Calculated properties

Hf₂ZrMoO₈ (No. 38), neutral O-site vacancy (site 4 of 6), calculated in a cell of 24 atoms by DFT-PBEsol => net spin moment of the cell 5.99 μB, largest spin moment on one atom 2.494 μB
Hf₃SSe₅ (No. 156), substitutional As impurity at the Se site (site 4 of 5), 5% As doping by DFT (LDA) (remark: doubtful) => net spin moment of the cell 0.258 μB, largest spin moment on one atom 0.055 μB
hafnium germanate (No. 88), substitutional Nb impurity at the Hf site, site fraction 1/4 by DFT-PBE => net spin moment of the cell 0.999 μB
CuGaW₂O₈ (No. 3), neutral W-site vacancy (6-fold site), calculated in a cell of 24 atoms by DFT-r2SCAN => net spin moment of the cell 2 μB, largest spin moment on one atom 0.774 μB
MnAl₂Te₄ (No. 42), substitutional Ga impurity at the Mn site, site fraction 1/4 by DFT-PBEsol (remark: doubtful: the moment doesn't fit the electron count, so bands are partly filled on this k-mesh) => net spin moment of the cell 4.623 μB, largest spin moment on one atom 4.029 μB
H₂P₂ZrO₆, neutral P-site vacancy in a sheet, calculated in a cell of 33 atoms by DFT-PBE => net spin moment of the cell 1 μB, largest spin moment on one atom 0.409 μB
manganese dioxide (No. 102), substitutional N impurity at the O site, site fraction 1/24 by DFT-PBE => net spin moment of the cell 1 μB, largest spin moment on one atom 2.224 μB
ZrSeS₂, substitutional vanadium impurity at the Zr site (next to 4 S and 4 Se) in a sheet, site fraction 1/8 by DFT-PBEsol => net spin moment of the cell 1 μB, largest spin moment on one atom 0.963 μB
In₄Ga₃AlN₈ (No. 6), substitutional Cd impurity at the Ga site (site 3 of 3), site fraction 1/6 by PBE+D3(BJ) (remark: doubtful) => net spin moment of the cell 0.000 μB, largest spin moment on one atom 0.000 μB
Zr₃GeO₈ (No. 121), neutral Zr-site vacancy (4-fold site), calculated in a cell of 24 atoms by SCAN => net spin moment of the cell 4 μB, largest spin moment on one atom 0.666 μB
beta-silicon nitride, substitutional C impurity at the N site (site 2 of 2), site fraction 1/16 by DFT (LDA) (remark: doubtful: the moment doesn't fit the electron count, so bands are partly filled on this k-mesh) => net spin moment of the cell 0.501 μB, largest spin moment on one atom 0.327 μB
MgZnTe₂ (No. 160), substitutional Ag impurity at the Zn site (site 1 of 2), site fraction 1/8 by DFT-r2SCAN (remark: doubtful: the moment doesn't fit the electron count, so bands are partly filled on this k-mesh) => net spin moment of the cell 0.542 μB, largest spin moment on one atom 0.061 μB
Al₃AsSb₂ (No. 8), neutral antisite Al on the Sb sublattice, -1% biaxial strain in the (001) plane, 30-atom supercell by DFT-PBE (remark: doubtful) => net spin moment of the cell 0.499 μB, largest spin moment on one atom 0.036 μB
Sr2LaRuO6 (R-3), neutral La-on-Sr antisite, 30-atom cell by DFT-PBEsol (remark: not the ground state) => net spin moment of the cell 8 μB, largest spin moment on one atom 1.399 μB
PbTiO3 (Cmm2), N substituting for O (2-fold site), under +1% of biaxial strain in the (110) plane, 1 in 18 by PBE+U => net spin moment of the cell 1 μB, largest spin moment on one atom 0.671 μB
monoclinic gallium(III) selenide, substitutional Ge impurity at the Ga site (site 2 of 2), site fraction 1/12 by DFT-PBE (remark: doubtful: the moment doesn't fit the electron count, so bands are partly filled on this k-mesh) => net spin moment of the cell 0.662 μB, largest spin moment on one atom 0.079 μB
tetragonal germanium dioxide, neutral Ge-site vacancy, calculated in a cell of 48 atoms by r2SCAN+D3(BJ) => net spin moment of the cell 4 μB, largest spin moment on one atom 0.462 μB
Ga₅InN₆ (No. 156), neutral N-site vacancy (site 5 of 6), calculated in a cell of 48 atoms by DFT-PBE (remark: doubtful) => net spin moment of the cell 0.500 μB, largest spin moment on one atom 0.015 μB
MnNiF₄ (No. 65), neutral Mn-site vacancy, calculated in a cell of 24 atoms by DFT-PBEsol (remark: not the ground state) => net spin moment of the cell 21 μB, largest spin moment on one atom 4.510 μB
InBN₂ (No. 115), substitutional Pb impurity at the In site, site fraction 1/8 by DFT-PBE (remark: doubtful) => net spin moment of the cell 0.937 μB
In₃GaSe₂S₂ (No. 156), substitutional Sn impurity at the In site (next to 1 In and 3 S), site fraction 1/12 by PBEsol+D3(BJ) (remark: doubtful: the moment doesn't fit the electron count, so bands are partly filled on this k-mesh) => net spin moment of the cell 0.563 μB, largest spin moment on one atom 0.075 μB
H₄NF (No. 186), substitutional C impurity at the N site, site fraction 1/6 by DFT (LDA) => net spin moment of the cell 1 μB, largest spin moment on one atom 0.591 μB
WO3 (Pm-3m), neutral W vacancy, 32-atom cell by DFT-PBE => net spin moment of the cell 6 μB, largest spin moment on one atom 0.869 μB
WMo₃Se₅Te₃ (No. 156), neutral interstitial H atom, calculated in a cell of 36 atoms by vdW-DF-C09 (remark: doubtful) => net spin moment of the cell 0.210 μB, largest spin moment on one atom 0.056 μB
silver manganese phosphate (No. 2), substitutional Sn impurity at the P site (site 1 of 2), site fraction 1/4 by PBE+U => net spin moment of the cell 19 μB, largest spin moment on one atom 4.670 μB
Cd₂ZnSeTe₂ (No. 44), substitutional Cu impurity at the Zn site, site fraction 1/5 by DFT-PBE (remark: doubtful) => net spin moment of the cell 0.250 μB, largest spin moment on one atom 0.069 μB
nickel orthotellurate (No. 146), substitutional Nb impurity at the Te site, site fraction 1/4 by DFT-r2SCAN (remark: not the ground state) => net spin moment of the cell 23 μB, largest spin moment on one atom 1.649 μB
cobalt gallate (No. 141), substitutional Sb impurity at the Co site, site fraction 1/4 by DFT-PBE (remark: doubtful: the moment doesn't fit the electron count, so bands are partly filled on this k-mesh) => net spin moment of the cell 2.248 μB, largest spin moment on one atom 2.493 μB
PbSnI4 (R-3m), Te substituting for I (next to 3 Pb), 6.25% Te by r2SCAN+rVV10 (remark: doubtful: the moment doesn't fit the electron count, so bands are partly filled on this k-mesh) => net spin moment of the cell 0.865 μB, largest spin moment on one atom 0.219 μB
rhombohedral gallium fluoride, substitutional Co impurity at the Ga site, site fraction 1/8 by DFT-PBE => net spin moment of the cell 4 μB, largest spin moment on one atom 3.123 μB
HfSnS₄ (No. 164), substitutional As impurity at the S site (next to 3 Hf), site fraction 1/16 by PBE0 (remark: doubtful) => net spin moment of the cell 0.012 μB, largest spin moment on one atom 0.002 μB
Sn₂S₃Se (No. 46), substitutional As impurity at the Se site, site fraction 1/4 by DFT (LDA) (remark: doubtful) => net spin moment of the cell 0.296 μB, largest spin moment on one atom 0.122 μB